Calculated properties

## bare α-quartz SiO2(0001), closed by siloxane bridges, C atom (in C2H6N; bonded to 3 H and N; one of 2 alike) of the adsorbed product of the step SiMe3(NMe2) → SiMe3* + NMe2*, coverage 0.70 per nm²
HSE06 ΔSCF on r²SCAN+rVV10 geometries results
remark: its lab check passed, but had no case like this; the product may have lower forms
binding energy Eb of the carbon 1s level with respect to the vacuum level of the surface without adsorbates (calibrated to one measured line): 291.10 eV

## tetragonal W2N in I41/amd, freestanding 0.39-nm-thick (001)-oriented thin film, 6 atomic layers, both faces W-terminated and cut 0.14 Å above the next N layer, T = 300 K, current along the less conductive in-plane <100> axis
PBEsol + non-self-consistent spin-orbit coupling on rescaled r²SCAN geometries results
remark: not checked against measurements
ballistic Landauer conductance per unit width at μ − EF = -0.2 eV: 1.90 G₀/nm
ballistic Landauer conductance per unit width at μ − EF = -0.1 eV: 1.06 G₀/nm
ballistic Landauer conductance per unit width at μ − EF = +0.1 eV: 2.17 G₀/nm
ballistic Landauer conductance per unit width at μ − EF = +0.2 eV: 2.39 G₀/nm

## Zn2SnO4 (P4122) with Sb on 3.12% of the Zn sites (7.7×10²⁰ cm⁻³), periodic array of neutral dopants, site beside 4 O, at the undoped r2SCAN lattice, site symmetry 2, no spin-orbit coupling
DFT (r2SCAN) results
remark: the same calculation in HSE06 missed its lab check
optical effective mass for E ∥ c (pure host, rigid bands, equal electron count): 0.403 m0
optical effective mass normal to c of the undoped host at the same electron density in the rigid-band approximation: 0.397 m0

## wurtzite AlN in P63mc, defect pair of Y at the Al position and Ca at the Al position, charge +1, spin 1, about Cs symmetry, nucleus: Al with 4 N at 1.85 to 1.95 Å, 1.95 Å from the atom with the most spin, mean of 2 alike
PBEsol on HSE06 geometries results
remark: the isotropic part lacks core polarization
²⁷Al Fermi contact coupling A_iso: -7.45 MHz
axial part b of the aluminum-27 hyperfine interaction (A∥ = A_iso + 2b): 0.33 MHz

## PH3 adsorbed on GaAs(100)-(2×2), ending in As-S pairs, coverage 0.78 per nm², intact
r²SCAN+rVV10 results
remark: a bond of the surface opens
net charge of the adsorbed species by Bader partitioning: 0.24 e
adsorption-induced vacuum level shift: -0.43 eV

## a-InGaZnO (In:Ga:Zn = 1:3:6), O atom (bonded to 1 In, 1 Ga and 2 Zn at 1.94 to 2.20 Å), pristine structure from quench run 8
LAK on r²SCAN geometries results
remark: such values missed their lab check; a learned potential made the glass
¹⁷O quadrupolar coupling constant C_Q: 1.89 MHz

## Ru at the coherent interface of Rh(111) with Ru(0001), minimum-energy site, one solute / 0.75 nm², 1:1 surface supercell match, θ = 0°, Ru strains -0.6% and -0.6%
DFT (r2SCAN) results
remark: an idealized interface, with no sites tried inside the Ru
distance from the Ru solute to the nearest Ru atom: 2.64 angstrom
minimum Ru-Rh distance from the solute: 2.67 angstrom
Bader charge of solute Ru: 0.17 e
Hirshfeld-partitioned magnetic moment of solute Ru: 0.00 μ_B
volume of the Voronoi polyhedron around the Ru solute: 13.5 Å3

## gaseous SiMe2(OtBu), name: (tert-butoxo)dimethylsilicon
G0W0@ωB97X-D3(BJ)//ωB97X-D3(BJ) results
remark: not checked against measurements
binding energy of occupied level 13, counted from the highest, with levels of like energy grouped: 14.8 eV
binding energy of occupied level 14, counted from the highest, with levels of like energy grouped: 15.6 eV
binding energy of occupied level 15, counted from the highest, with levels of like energy grouped: 16.5 eV
binding energy of occupied level 16, counted from the highest, with levels of like energy grouped: 19.0 eV
binding energy of occupied level 17, counted from the highest, with levels of like energy grouped: 22.0 eV
binding energy of occupied level 18, counted from the highest, with levels of like energy grouped: 22.5 eV

## rutile TiO2 in P42/mnm, Ni at the Ti position, charge +2, spin 1, about Cs symmetry, nucleus: O with 1 Ni at 1.86 Å and 2 Ti at 2.20 to 2.22 Å, with the most spin, mean of 2 alike
DD-PBE0 on HSE06 geometries results
remark: a lower, rearranged state exists; the ground state is unsure
isotropic hyperfine interaction with the oxygen-17 nucleus: -21.2 MHz
¹⁷O dipolar hyperfine coupling T (A∥ = a_iso + 2T): -61.0 MHz
e²qQ/h for ¹⁷O: -10.6 MHz
Voronoi atomic spin population ρ: 0.835 electrons

## amorphous In-Ga oxide (In:Ga = 1:5), O atom (neighbours Ga at 1.84 Å (which has 4 O), Ga at 1.88 Å (5 O), Ga at 2.07 Å (5 O)), defect-free, quenched sample 1, 1 eV broadening, energy scale calibrated to ZnO's measured peak
LAK with a full core hole on r²SCAN geometries results
remark: such values missed their lab check; a learned potential made the glass
X-ray absorption onset E_onset at the O K edge (0.25 Mb criterion): 532.58 eV
spectral centroid Ec of the oxygen K-edge absorption in the range 528 to 548 eV: 538.91 eV
location of the 1st of 5 maxima in the O K-edge absorption cross-section: 534.2 eV
energy of the 2nd of 5 peaks in the O K-edge XANES: 536.2 eV
O K-edge absorption peak energy (3rd of 5 peaks): 539.9 eV
oxygen K-edge absorption peak energy (4th of 5 peaks): 542.4 eV

## C in Fd-3m, Ge on C's site next to a vacancy of C, charge +1, spin 1/2, about C2h symmetry, nucleus: Ge with 6 C at 2.02 to 2.04 Å, part of the defect, 2.02 Å from the atom with the most spin
PBEsol on HSE06 geometries results
Voronoi atomic spin population ρ: 0.014 electrons

## GaP (F-43m) with Al on 3.12% of the Ga sites (7.7×10²⁰ cm⁻³), periodic array of neutral dopants, at the undoped r2SCAN lattice, no spin-orbit coupling
HSE06 on r²SCAN geometries results
remark: not checked against measurements
energy shift of the top of the valence band on doping, with the cores of the host atoms lined up: -0.015 eV
VBM spectral weight: 100 %
fraction of the valence band edge state on aluminum: 0.4 %
doping-induced conduction band edge shift (aligned at the host cores): -0.012 eV
unfolded spectral weight of the conduction band minimum: 99 %
Al contribution to the conduction band minimum: 1.3 %

## amorphous AlOF, ligand transfer F* + Al(C2H5)3 → C2H5* + AlF(C2H5)2, which hands C2H5 to a top Al atom (originally bonded to 4 F and 2 O), 1.39 nm² cell
r²SCAN+rVV10 results
remark: one site of one small amorphous model; the saddle may be that of another motion; the starting site has a lower form
ΔZPE of activation from the adsorbed state: 0.03 eV
ZPE correction to the transition-state energy (vs. separated reactants): 0.06 eV

## Ir in place of one Si atom 2.5 Å below the Si-terminated tetragonal WSi2(112) surface
r²SCAN+rVV10 on rescaled rev-vdW-DF2 geometries results
remark: the same calculation in rev-vdW-DF2 missed its lab check on pure metals
substitution energy of Ir for Si relative to bulk Ir and bulk Si: 1.71 eV
E_segr from a like site at 4.4 Å depth to this site (negative if exothermic): -0.84 eV

## the reaction Rh(CO)* → Rh* + CO* on Si-terminated MnP-type RhSi(011) (axes b < a < c) precovered with 15.2 Si per nm², 1.58 nm² cell
rev-vdW-DF2 results
remark: this method missed its lab check on clean surfaces' barriers; the surface itself rearranges; the top lies below the separated reactants or products
transition-state energy relative to the adsorbed reactant: 0.97 eV
activation barrier for the back reaction starting from separately adsorbed products: -0.07 eV

## oxidative attack of Br2 on the In–Sb bond of the InCl2(H2O)–SbH2 cluster model of InSb in water, stepwise oxidation mechanism, 3 additional explicit waters, etchant concentration 1 mol/L
ωB97M-V/SMD//B3LYP-D4 results
remark: this method missed its lab check; includes the metal's uptake of water; the metal may hold too few waters
Gibbs free energy of association of the separated reactants into the reactant complex at 25 °C: 18.8 kJ mol⁻¹
Gibbs energy of the intermediate relative to the separated reactants (with the bond whole and no new group other than water on the metal after the oxidant has split, 25 °C): -181.2 kJ/mol
product-complex free energy at 25 °C, referenced to the free reactants: -229.6 kJ mol⁻¹

## trigonal Al3Ni2 in P-3m1, N at a vacancy of Ni near Ni on Al's site, single substitution at one Al site, Wyckoff 2d
PBEsol + defect scattering theory results
remark: not checked against measurements; another form has nearly the same energy
isotropic average of the dilute-limit defect resistivity per at.%: 38.1 μΩ cm per at.%

## periodic bulk crystal of FeCl2 in C2/m, etch reaction FeCl2(s) + pyridine(g) → FeCl2(py)(g) (py = pyridine)
HSE06-D3(BJ)//r²SCAN+rVV10 results
remark: only r2SCAN+rVV10 has a lab check's verdict
net reaction energy per atom removed: 0.86 eV

## hydroxylated, reconstructed SrO-terminated (001) surface of tetragonal SrTiO3, with OH bridging two Sr and lattice OH, after replacing 6.6 OH per nm² by Cl, reaction OH(surface) + HCl(g) → Cl(surface) + H2O(g), A = 1.21 nm² per surface cell
r²SCAN+rVV10 results
remark: not checked against measurements; a rebuilt layer, which a real surface needn't reach
average ΔE of reaction over the coverage range from zero to the present coverage: -0.70 eV
mean differential reaction energy over the coverage step from 5.0 per nm² to this coverage: -0.45 eV

## Cl-decorated Σ9 (114)[1-10] symmetric tilt grain boundary in fcc Rh, solute coverage 0.82 atoms/nm²
DFT (r2SCAN) results
remark: this method missed its lab check
solute segregation energy from its most stable site in bulk Rh to the most favourable segregation site (negative for exothermic segregation): -0.97 eV

## breakup of surface-bound CHCHCHCCH into adsorbed CHCHCCH and CH fragments on the (010) face of NiSi
non-spin-polarized r²SCAN+rVV10//rev-vdW-DF2 in VASP results
remark: the same calculation in rev-vdW-DF2 missed its lab check; these minima needn't be the lowest
ETS − E_min, with min the local minimum just before the transition state: 0.771 eV
Ea,rev from the local minimum directly following the TS: 0.835 eV

## MoO2Cl2 adsorbed on GaN(10-10), with one NH2 on each top Ga and one H on each top N, coverage 1.01 per nm², intact
rev-vdW-DF2//r²SCAN+rVV10 results
remark: not checked against measurements
adsorption energy, negative when adsorption is favourable: -1.44 eV

## Si(100)-(2×1) with Br-saturated dimers (1 Br on each dimer Si), one impact of a neutral 25 eV Br atom, impinging normally, impact parameters 0.93 Å (Br, 2.1 Å above the top) and 0.70 Å (Si, at the top), slab 0 K, depth below the host's uppermost atom, negative if above
r²SCAN molecular dynamics results
remark: one trajectory, not a mean
slab KE at t = 577.8 fs: 7.55 eV
slab KE at t = 661.8 fs: 6.99 eV

## magnesium- and tin-codoped wurtzite AlN, with 8.33% and 8.33% of cation sites occupied, respectively, cell relaxed to zero stress, single Al40Mg4Sn4N48 SQS, lowest-energy polarization inversion path found with no imposed uniformity, 48 f.u.
DFT (LDA) results
remark: not checked against measurements
polarization switching barrier: 87.3 meV per formula unit

## (B, F) co-doped anatase TiO2 (1 B_Ti + 1 F_O in 16 f.u.), most stable ordering identified (P1), optimized at zero stress, undistorted anatase axes labeled so that a ≤ b, single-domain state at 0 K and fixed strain
DFT (PBEsol) results
remark: the same calculation in r2SCAN+rVV10 missed its lab check; the cell is polar, so this may be a frozen ferroelectric's response
mean static relative permittivity: 46.6
static dielectric constant ε0 in the a direction: 59.5
static permittivity εb: 52.7
static dielectric constant along c: 27.4

## perovskite (CaTiO3)_8 containing 1 Ca-site Na and 1 Ti-site Ta, SQS, no configurational averaging, zero stress, space group: P1, pseudocubic axes: a ≤ b ≤ c
DFT (LDA) results
remark: not checked against measurements; the perovskite cell's tilts and polarity may come from its cation order
⟨B–X–B⟩ angle (B = octahedral cation, X = bridging anion): 153.0 °
maximum lattice angle deviation from 90°: 1.2 °

## InAlP2, P-4m2 phase, with 1.56% of P replaced by S (3.4 × 10^20 cm^-3), long-range-ordered alloy, regularly spaced neutral dopants, constrained to the pristine r2SCAN cell, no SO coupling
LAK on r²SCAN geometries results
remark: not checked against measurements
energy of the electron valley a fraction 0.21 from Γ toward Z, referenced to the CBM, undoped host: 0.137 eV
change on doping of the conduction-band valley energy at 0.21 from Γ to Z relative to EC: 0.000 eV
energy of the R-point conduction-band valley above the conduction-band minimum (undoped host): 0.323 eV
Δ energy of the R conduction valley above the CBM, doped vs. undoped: -0.003 eV

## the reaction H2O2* → OOH* + H* on Ir(111) precovered with 1.9 (Cp) per nm², 1.61 nm² cell
harmonic transition-state theory on r²SCAN+rVV10//rev-vdW-DF2 results
remark: the same calculation in rev-vdW-DF2 missed its lab check on clean surfaces' barriers; the layer has a lower arrangement that the search missed; any barrier to entering the layer is left out
log10 of the reactive sticking probability at 300 °C, assuming no blocking by the layer: 0.0

## Cu in Fm-3m, cleavage through a sheet of In on Cu sites in the (111) plane, 18.09 In per nm² or 1 per primitive cell of the plane, neutral cell, cut between atomic planes 2.06 Å apart
r²SCAN+rVV10 on r²SCAN geometries results
remark: not checked against measurements
change in rigid work of separation per In atom relative to the pure crystal: -0.69 eV
maximum traction under rigid separation (estimated at the r2SCAN peak-traction opening): 9.07 GPa
peak traction change Δσ_max/σ_max,0 relative to the pure crystal (estimated at the r²SCAN peak opening): -62.3 %

## cubic ScN in Fm-3m, shear plane (001), shear direction [110], remaining stresses zero
DFT (r2SCAN) results
remark: past the first instability in r2SCAN
strain normal to the shear plane at 21% shear strain: 2.9 %
strain normal to the shear plane at 24.5% shear strain: 4.3 %
strain normal to the shear plane at 28% shear strain: 6.1 %
strain normal to the shear plane at 31.5% shear strain: 8.1 %

## β-Si3N4(0001) with 6.0 NH2 and 6.0 NH per nm², band of the bend of NH bonded to two Si (the highest in wavenumber of 3 such; one mode per cell) at the reacting site after the step N-H* + Si(nPr)Cl3 → N-Si(nPr)Cl2* + HCl, 1.5 nm² cell
r²SCAN+rVV10 results
remark: such values missed their lab check in r2SCAN+rVV10; the product may have lower forms
harmonic wavenumber: 1297 cm^-1

## rhombohedral GaInZnO4 in R3m, Na at the Ga position, ordered model, q = -2, n_def = 1×10²⁰ cm⁻³, without phonon-carrier scattering
r²SCAN + T-matrix and Boltzmann transport results
remark: this method missed its lab check on dopants that give free carriers; the real, disordered material conducts heat much less well
mean phonon-defect scattering rate τ⁻¹ at 1.5 THz from the mass perturbation VM alone: 0.22 ns⁻¹
mean phonon-defect scattering rate τ⁻¹ at 4 THz from the mass perturbation VM alone: 2.8 ns⁻¹